DFT results

Calculations on the zinc beryllium oxide Zn3BeO4 (space group I-42m, #121) (temperature: 300) with HSE06 yield a κ_L along the highest-κ_L direction (BTE, HSE06, 300 K) of 25.12 W/mK, an average isotopically pure lattice thermal conductivity at room temperature (BTE, HSE06) of 26.47 W/mK, a 4-phonon scattering normalised by total scattering for heat-transporting modes at room temperature (phonon Boltzmann equation, HSE06 hybrid DFT) of 5.3 %, a Λ at κ_cum/κ_L = 0.5 (HSE06 phonon BTE, 300 K) of 117.7 nm, a HSE06 lattice thermal conductivity in the a direction at room temperature from the phonon BTE of 25.12 W/mK and a lattice contribution to the thermal conductivity along b at room temperature (Boltzmann transport, HSE06 hybrid functional) of 25.12 W/mK. Calculations on MgZnSeS (space group P3m1, #156) with HSE06 yield a κ_L along the highest-κ_L direction (BTE, HSE06, 300 K) of 18.30 W/mK. With HSE06, we obtain for orthorhombic LaInO3 (space group Pnma) a κ_L along the highest-κ_L direction (BTE, HSE06, 300 K) of 3.64 W/mK. Calculations on BiInTe (space group P-3m1) (temperature: 300) with HSE06+D3 (remark: without scattering by electrons) yield a κ_L along the highest-κ_L direction (BTE, HSE06, 300 K) of 3.35 W/mK, an average isotopically pure lattice thermal conductivity at room temperature (BTE, HSE06) of 2.66 W/mK, a HSE06 lattice thermal conductivity in the a direction at room temperature from the phonon BTE of 3.35 W/mK, a lattice contribution to the thermal conductivity along b at room temperature (Boltzmann transport, HSE06 hybrid functional) of 3.35 W/mK and a c-axis lattice thermal conductivity at room temperature from the Boltzmann transport equation with HSE06 of 1.25 W/mK.